Compound & System & Functional & Remark & Result \\
\hline
F diffusion along the Σ17 (530)[001] symmetric tilt grain boundary in bcc Mo & - & RPBE & the same calculation in r2SCAN missed its lab check & interstitial F migration energy along [001] 0.68 eV; interstitial F migration energy along [3-50] 1.39 eV \\
F diffusion along the coincidence interface of Rh(111) with two sheets of graphene & commensurate 13:16 surface cells, θ = 13.9°, ε(graphene) = -1.6%, -1.6% & rev-vdW-DF2 & the same calculation in r2SCAN missed its lab check; an idealized interface & interstitial F migration energy along [-101] 0.35 eV; interstitial F migration energy along [1-21] 0.35 eV \\